Computed values

Calculations on Co7AuIn4 (space group P-6m2) with r2SCAN meta-GGA yield a mass per unit volume of 9.676 g/cm3, an average nearest-neighbour interatomic distance of 2.536 Å, a lattice constant a of 4.440 Å, a c-axis length of 10.74 Å and an average Co-site bond length (first coordination sphere) of 2.820 Å.
With DFT (PBEsol), we obtain for monoclinic niobium ditelluride ((100) in-plane biaxial strain of -1.5%, no out-of-plane cell relaxation) an electronic DOS in a window of about ±0.2 eV centered on the Fermi energy of 0.415 states/eV per atom, a strain energy of 5.267 meV per atom and an average in-plane stress (tensile positive) of -1.996 GPa.
Calculations on KBa2O6I (space group R-3) with GAM yield an absorption edge at α = 10 μm⁻¹ of 4.192 eV, a reflectivity at 589 nm of 10.76 %, a 589 nm refractive index of 1.976, an imaginary refractive index (589 nm) of 0.000, a 193 nm refractive index of 2.460 and an imaginary refractive index (193 nm) of 0.566.
With HISS+SOC, we obtain for hexagonal Ti6Ge2Ta (space group P-62m, hexagonal) an atomic volume of 17 Å^3/atom.